Calculated properties

| formula | symmetry | functional | hyperbolic spectral bandwidth Δ(ħω) [eV] | avg. Im ε_inter for λ from 800 to 2500 nm |
|---|---|---|---|---|
| Ag3PdCa4 | P4/mmm, #123 | DFT (r2SCAN) | 0.00 | 16 |
| NiMg11Y | C2/m, #12 | DFT (r2SCAN) | 0.00 | 48 |